Computed values

V2Ir3Zn (P4/mmm) by MACE-MPA-0 (machine-learned potential) => formation energy -0.44 eV/atom
KLaSn2O6 (P4/mmm) by PBEsol+D3(BJ) (remark: doubtful: it includes the strain energy of another functional's geometry) => formation energy -2.31 eV/atom
Mo3Au (Pm-3n) by DFT (LDA) (remark: doubtful: it includes the strain energy of another functional's geometry) => formation energy 0.13 eV/atom
Sr2CuSb2O8 (C2/m) by DFT (LDA) (remark: doubtful: it includes the strain energy of another functional's geometry) => formation energy -1.86 eV/atom
tetragonal SrSnO3 (I4/mcm) by revTPSS (remark: doubtful: it includes the strain energy of another functional's geometry) => formation energy -2.36 eV/atom
Mg2CdGeO4 (Cm) by rev-vdW-DF2 => formation energy -1.78 eV/atom
ordered La3In0.75Al0.25 (P4/mmm) by PET-MAD-S 1.6 (machine-learned potential) => formation energy -0.33 eV/atom
InB3NP3 (Pm) by DFT-r2SCAN => formation energy -0.02 eV/atom
C4H8N2O4 (C2/m) by r2SCAN+D3(BJ) => formation energy -0.60 eV/atom
Ga8Pb (I4/mmm) by DFT-r2SCAN => formation energy 0.17 eV/atom
Bi2InS4Cl (C2/m) by LAK (remark: doubtful: it includes the strain energy of another functional's geometry) => formation energy -0.72 eV/atom
NbWMoTe6 (Cm) by rVV10 => formation energy -0.17 eV/atom
ordered FeGa0.2Al0.8 (P4/mmm) by DFT-PBEsol => formation energy -0.32 eV/atom
Mo4Ir3Ni3 (P3m1) by DFT-r2SCAN (remark: doubtful) => formation energy 0.10 eV/atom
Ta2S5 (Cmmm) by DFT-r2SCAN => formation energy -0.76 eV/atom
Ag2As2S7 (C2/m) by DFT-HSE06 (remark: doubtful: it includes the strain energy of another functional's geometry) => formation energy 0.29 eV/atom